Formula, Symmetry, System, Method, Remark, Result
Li2SrO2, I41/amd, -, PBEsol, doubtful, harmonic mean of the directional hole effective masses 1.666 m_e
Ti2SiPTe2, P-4m2, -, rVV10, -, enthalpy of formation -0.63 eV per atom
Hf2AlCuO6, R3, at 8 gigapascals, r2SCAN, doubtful: two programs disagree under PBEsol, length of lattice vector c 13.35 Å
Ti4W3Al, Pmmm, -, PBEsol, without LO-TO splitting, highest-frequency Γ mode without LO–TO splitting 345 1/cm
WBaAs3, C2/m, at 3 gigapascals, r2SCAN, -, N(E) within ~0.2 eV of E_F 0.323 states/eV per atom
Sc3Ag2LiO6, C2/m, -, MACE-MPA-0 (machine-learned potential), -, average volume per atom 14.0 Å³ per atom
lithium metathioborate, I-42d, -, AFQMC, -, cohesive energy (E_coh) 4.381 eV per atom
ordered Si0.5Ge0.5, P3m1, at 1.5 gigapascals, HSE06, -, theoretical minimum direct band gap 1.394 eV